Calculated properties

crystal & space group & case & method & remark & ΔE_sub [eV] \\
\hline
calcium metasilicate-walstromite & - & Cu substituting for Ca (site 3 of 3), site fraction 1/6 & HSE06 & - & 6.3 \\
Ca5Sb3 & P63/mcm, #193 & Bi substituting for Sb, site fraction 1/12 & PBEsol & - & 0.4 \\
Zn6SSe5 & Pmm2, #25 & As substituting for Se (site 2 of 3), site fraction 1/10 & HSE06 & - & 2.5 \\
Zr5AlC2 & P-6m2, #187 & Zn substituting for Al, site fraction 1/4 & PBEsol & - & 0.7 \\
Zr6TiC7 & C2/m, #12 & Sc substituting for Zr (site 1 of 3), site fraction 1/18 & PBEsol & - & 1.0 \\
Hf2WTiO8 & Pm, #6 & Nb substituting for Hf (site 1 of 2), site fraction 1/4 & vdW-DF-C09 & doubtful: it includes the strain energy of another functional's geometry & 2.9 \\
CdHgZn2Te4 & R3m, #160 & Mg substituting for Zn (site 2 of 2), site fraction 1/8 & LDA & doubtful: it includes the strain energy of another functional's geometry & -0.8 \\
BaSi2 (barium disilicide) & P6/mmm, #191 & Rb substituting for Ba, site fraction 1/12 & HSE06 & doubtful: it includes the strain energy of another functional's geometry & 1.8 \\
Y4As3Sb & Cmmm & Te substituting for Sb, 1 in 4 & r2SCAN+SOC & doubtful: it includes the strain energy of another functional's geometry & -1.0 \\
Co2GeSi & R3 & Zn substituting for Ge (site 2 of 2), 1 in 8 & MACE-MPA-0 (machine-learned potential) & - & 0.1 \\
WRh3 & P63/mmc, #194 & Zn substituting for Rh, site fraction 1/18 & PBEsol & - & 0.6 \\
Li7TaO6 & R3, #146 & Co substituting for Li (site 1 of 3), site fraction 1/14 & PBEsol & - & 4.3 \\